Computed values

r²SCAN gives Na5Fe2Cr3S10 (C2/m, no. 12) a net spin moment of 0.00 Bohr magnetons per atom.
r²SCAN predicts that Ti2CoH8 (I4/mmm, no. 139) has a net spin moment of 0.00 Bohr magnetons per atom.
r2SCANh predicts that Li2HgGeO4 (I-42m, no. 121) has a net spin moment of 0.00 Bohr magnetons per atom.
PBE gives Li2AuTl (F-43m, no. 216) a net spin moment of 0.00 Bohr magnetons per atom.
PBE predicts that La4Ce3O10Te2 (I4/mmm, no. 139) has a net spin moment of 0.00 Bohr magnetons per atom.
PBE predicts that GdIr2 (P63/mmc) has a net spin moment of 2.34 Bohr magnetons per atom. As measured, GdIr2 (MgCu2 type, Fd-3m) has a saturation moment per atom of 2.3 μB (0 K).
r2SCAN+rVV10 gives VTcCl6 (C2) a net spin moment of 0.00 Bohr magnetons per atom.
r²SCAN predicts that PaO2F (Pnma, no. 62) has a net spin moment of 0.00 Bohr magnetons per atom.
r2SCANh gives Ca3BN3 (P4/mmm, no. 123) a net spin moment of 0.00 Bohr magnetons per atom.
r2SCAN+rVV10 gives NiS3 (Im-3, no. 204) a net spin moment of 0.00 Bohr magnetons per atom.
r²SCAN predicts that BaCu2Se2 (I4/mmm) has a net spin moment of 0.00 Bohr magnetons per atom.
PBE gives Cd2CrSbO6 (P21/c) a net spin moment of 0.30 Bohr magnetons per atom.